DFT results

## tetragonal Ba$_{2}$TiO$_{4}$ (space group No. 139)
CHGNet 0.3.0 (machine-learned potential) results
elastic stiffness c44: 33.79 GPa
Poisson's ratio (Hill): 0.288
speed of sound (longitudinal, polycrystalline): 5.023 km s⁻¹
transverse elastic wave velocity in the polycrystal: 2.739 km s⁻¹
θ$_{D}$ from the mean sound velocity: 362.0 K

## tetragonal MgAlSi (space group No. 129)
SevenNet-l3i5 (machine-learned potential) results
elastic stiffness c44: 2.29 GPa
Poisson's ratio (Hill): 0.454

## rhombohedral InGaAsSb (space group No. 160)
PBEsol results
elastic stiffness c44: 24.70 GPa
Poisson's ratio (Hill): 0.274
empirical Vickers hardness estimate: 4.302 GPa
speed of sound (longitudinal, polycrystalline): 4.049 km s⁻¹
transverse elastic wave velocity in the polycrystal: 2.259 km s⁻¹
θ$_{D}$ from the mean sound velocity: 245.6 K

## trigonal Mg$_{2}$Cd$_{2}$HgTe$_{5}$ (space group No. 156)
PET-OMat-S (machine-learned potential) results
elastic stiffness c44: 10.83 GPa

## tetragonal V$_{2}$MnFe (space group No. 123)
SevenNet-l3i5 (machine-learned potential) results
elastic stiffness c44: 36.34 GPa
Poisson's ratio (Hill): 0.421
speed of sound (longitudinal, polycrystalline): 6.358 km s⁻¹
transverse elastic wave velocity in the polycrystal: 2.351 km s⁻¹
θ$_{D}$ from the mean sound velocity: 348.6 K

## PbCaSn2O6 (space group P4/mmm)
SevenNet-l3i5 (machine-learned potential) results
elastic stiffness c44: 64.98 GPa
Poisson's ratio (Hill): 0.273
speed of sound (longitudinal, polycrystalline): 5.958 km s⁻¹
transverse elastic wave velocity in the polycrystal: 3.328 km s⁻¹
θ$_{D}$ from the mean sound velocity: 460.5 K

## NaMnVF6 (space group P42nm)
MACE-MPA-0 (machine-learned potential) results
elastic stiffness c44: 24.25 GPa
Poisson's ratio (Hill): 0.319
speed of sound (longitudinal, polycrystalline): 5.637 km s⁻¹
transverse elastic wave velocity in the polycrystal: 2.906 km s⁻¹
θ$_{D}$ from the mean sound velocity: 404.4 K

## tetragonal TaCu (space group No. 129)
EAM (force field) results
remark: doubtful: it relaxed to a cell whose proportions differ from the given one's by over 8%
elastic stiffness c44: 70.45 GPa
Poisson's ratio (Hill): 0.376

## HfV5CN5 (space group P3m1)
MACE-MPA-0 (machine-learned potential) results
elastic stiffness c44: 107.4 GPa
Poisson's ratio (Hill): 0.317
speed of sound (longitudinal, polycrystalline): 7.585 km s⁻¹
transverse elastic wave velocity in the polycrystal: 3.927 km s⁻¹
θ$_{D}$ from the mean sound velocity: 615.8 K

## GaAlSbBi (space group P3m1)
PBE results
remark: doubtful
elastic stiffness c44: 19.38 GPa
Poisson's ratio (Hill): 0.268
speed of sound (longitudinal, polycrystalline): 3.571 km s⁻¹
transverse elastic wave velocity in the polycrystal: 2.010 km s⁻¹
θ$_{D}$ from the mean sound velocity: 210.3 K

## Ti4VCN4 (space group R3m)
MACE-MPA-0 (machine-learned potential) results
elastic stiffness c44: 180.8 GPa
Poisson's ratio (Hill): 0.239
speed of sound (longitudinal, polycrystalline): 9.191 km s⁻¹
transverse elastic wave velocity in the polycrystal: 5.384 km s⁻¹
θ$_{D}$ from the mean sound velocity: 839.8 K

## TaNbC2 (space group P-6m2)
PET-OMat-S (machine-learned potential) results
elastic stiffness c44: 59.74 GPa
Poisson's ratio (Hill): 0.328
speed of sound (longitudinal, polycrystalline): 6.244 km s⁻¹
transverse elastic wave velocity in the polycrystal: 3.157 km s⁻¹
θ$_{D}$ from the mean sound velocity: 464.4 K

## rhombohedral PdAu$_{2}$In$_{3}$ (space group No. 160)
PET-MAD-S 1.6 (machine-learned potential) results
elastic stiffness c44: 5.09 GPa
Poisson's ratio (Hill): 0.469
speed of sound (longitudinal, polycrystalline): 2.890 km s⁻¹
transverse elastic wave velocity in the polycrystal: 0.699 km s⁻¹
θ$_{D}$ from the mean sound velocity: 84.54 K

## C11b FeAl$_{2}$
PBEsol results
elastic stiffness c44: 172.8 GPa
Poisson's ratio (Hill): 0.203
speed of sound (longitudinal, polycrystalline): 7.992 km s⁻¹
transverse elastic wave velocity in the polycrystal: 4.881 km s⁻¹
θ$_{D}$ from the mean sound velocity: 691.9 K

## TaPbS2 (space group P63/mmc)
r²SCAN results
elastic stiffness c44: 7.65 GPa
Poisson's ratio (Hill): 0.334

## trigonal Hf$_{2}$VO$_{6}$ (space group No. 164)
PET-OMat-S (machine-learned potential) results
elastic stiffness c44: 175.0 GPa
Poisson's ratio (Hill): 0.298
speed of sound (longitudinal, polycrystalline): 6.664 km s⁻¹
transverse elastic wave velocity in the polycrystal: 3.574 km s⁻¹
θ$_{D}$ from the mean sound velocity: 544.9 K

## tetragonal ReCoNiAl (space group No. 99)
SevenNet-l3i5 (machine-learned potential) results
elastic stiffness c44: 107.8 GPa
Poisson's ratio (Hill): 0.376
speed of sound (longitudinal, polycrystalline): 5.778 km s⁻¹
transverse elastic wave velocity in the polycrystal: 2.573 km s⁻¹
θ$_{D}$ from the mean sound velocity: 373.6 K

## hexagonal BaScBO$_{3}$F$_{2}$ (space group No. 190)
SevenNet-0 (machine-learned potential) results
elastic stiffness c44: 27.60 GPa

## trigonal Sc$_{2}$AlN$_{3}$ (space group No. 164)
PET-OMat-S (machine-learned potential) results
elastic stiffness c44: 128.7 GPa

## BaSrNb2O6 (space group P4/mmm)
MACE-MPA-0 (machine-learned potential) results
elastic stiffness c44: 54.15 GPa
Poisson's ratio (Hill): 0.306
speed of sound (longitudinal, polycrystalline): 6.553 km s⁻¹
transverse elastic wave velocity in the polycrystal: 3.464 km s⁻¹
θ$_{D}$ from the mean sound velocity: 479.2 K

## Cd6S2Se3Te (space group P31m)
Stillinger-Weber (force field) results
elastic stiffness c44: 29.45 GPa

## hexagonal TiNbN$_{2}$ (space group No. 187)
PET-OMAD-S (machine-learned potential) results
elastic stiffness c44: 120.5 GPa
Poisson's ratio (Hill): 0.274
speed of sound (longitudinal, polycrystalline): 8.105 km s⁻¹
transverse elastic wave velocity in the polycrystal: 4.524 km s⁻¹
θ$_{D}$ from the mean sound velocity: 699.2 K

## rhombohedral BVSi$_{2}$ (space group No. 160)
MACE-MPA-0 (machine-learned potential) results
elastic stiffness c44: 49.89 GPa
Poisson's ratio (Hill): 0.380
speed of sound (longitudinal, polycrystalline): 6.944 km s⁻¹
transverse elastic wave velocity in the polycrystal: 3.056 km s⁻¹
θ$_{D}$ from the mean sound velocity: 450.3 K

## tetragonal Sr$_{2}$ZrTiO$_{6}$ (space group No. 123)
SevenNet-l3i5 (machine-learned potential) results
elastic stiffness c44: 79.44 GPa